Simulation summary

Nb2HfPb3O9 (#65), +1% biaxial strain in the (100) plane by GGA-PBE -> computed energy band gap 0.00 eV
Mo2Ni (Fm-3m), at 3 GPa by GGA-PBEsol -> average DOS within approximately ±0.2 eV of the Fermi level 1.233 states/eV per atom, avg. Fermi velocity vF 3.654 10⁵ m/s
In3AlSb4 (R3m) by PET-OMAD-S+D3(BJ) (machine-learned potential) -> volume per atom 32.0 Å³ per atom
Na6AsPS4Se4 (#1) by HSE06@PBE -> computed lowest direct bandgap 1.961 eV
γ-lithium aluminum oxide by HSE -> computed energy band gap 6.49 eV
2H-niobium diselenide, +1% biaxial strain in the (0001) plane by r2SCAN+D3(BJ) -> cell parameter a 3.495 angstrom, length of lattice vector c 12.48 angstrom, volumetric mass density 6.310 g/cm3, avg. NN distance rNN 2.604 angstrom, min. Se–1NN distance 2.604 angstrom, maximum distance from Se to its first-shell neighbors 2.604 angstrom [observed: unstrained NbSe2 (2H, P63/mmc): a = 3.45 Å, density 6.3 g/cm³]
NbTaC2 (#174) by r2SCAN+rVV10 (remark: doubtful: it includes the strain energy of another functional's geometry) -> formation energy per atom -0.21 eV per atom
NiPt2ZrSi4 (#6), +2.4% uniaxial strain along [001] by PET-OMat-S (machine-learned potential) -> strain-induced change in total energy 2.378 meV atom⁻¹, uniaxial tensile stress (negative in compression) 1.927 GPa